| crystal | system | method | remark | oxygen-17 quadrupolar coupling C_Q [MHz] | electric-field-gradient (EFG) asymmetry η |
|---|---|---|---|---|---|
| a-InGaZnO4 model prepared by cooling at 3 K/ps | O atom (bonded to 2 In and 1 Ga; 3.94 Å from the defect) at interstitial H (charge -1; as H on metal; nearest metals Zn at 1.8 Å, Zn at 2.0 Å, Ga at 2.0 Å, Ga at 2.8 Å and Zn at 3.1 Å) | DFT (r2SCAN) | such values missed their lab check; a learned potential made the glass; usually not the lowest form at this charge | 4.87 | 0.59 |